- Na2AuCoO4 [Amm2], (010) surface, 7.2 Å film: HISS (remark: not the ground state) electron affinity 2.72 eV
- CoGe2 [I4/mcm, #140]: r²SCAN lattice constant a 5.708 Å, lattice constant c 5.035 Å, density 8.268 g/cm³, mean distance to the nearest neighbour 2.488 Å, shortest distance between two atoms 2.488 Å [experiment: CoGe2 (face-centered orthorhombic): density = 7.5 g/cm³]
- Hf2PdAg3 [P4mm, #99], neutral hafnium vacancy (next to 9 Ag and 1 Pd), 24-site supercell: optB88-vdW density of states within about 0.4 eV of the Fermi level 0.463 states/eV per atom
- K4NiO4 [C2/m]: GGA-PBEsol net moment 0.22 μB per atom
- NpH2 [Fm-3m], (111) surface, 8.9 Å film: r²SCAN (remark: not the ground state) calculated band gap 0.00 eV
- ceria (CeO2) [Fm-3m, #225], (111)-oriented surface, 9.3 Å thick: HSE surface energy 0.79 J/m² [experiment: CeO2 (Fm-3m): mean surface energy = 1.16 J/m² (surface enthalpy, anhydrous surface, averaged over facets, calorimetry on nanoparticles)]
- Sc5Ag4Zn [P4/mmm, #123], (110)-oriented surface, 4.8 Å thick: PET-OMAD-S (machine-learned potential) surface energy 1.19 J/m²
- Sr3Pd7In2 [R-3m, #166], barium on the strontium site (20-fold site), 1-in-12 replacement: GGA-PBEsol substitution energy 0.17 eV